{"formula": "cubic boron nitride", "case": "N-site C complexed with the H interstitial, charge -1, spin 1/2, about Cs symmetry, nucleus: N with 1 H at 1.04 Å and 3 B at 1.53 Å, 2.38 Å from the atom with the most spin", "xc": "r²SCAN on HSE06 geometries", "remark": "this charge is never the stable one; the sign means little, as η is near 1", "quadrupole coupling eQVzz/h of ¹⁴N [MHz]": 0.41}
{"formula": "wurtzite aluminum nitride", "case": "Al-site Li complexed with Al-site Ti, charge -2, spin 1/2, about Cs symmetry, nucleus: N with 3 Al at 1.85 to 1.89 Å and 1 Ti at 2.03 Å, 2.03 Å from the atom with the most spin, mean of 2 alike", "xc": "r²SCAN on HSE06 geometries", "quadrupole coupling eQVzz/h of ¹⁴N [MHz]": -0.53, "net spin on the atom (in its Voronoi cell) [electrons]": 0.023}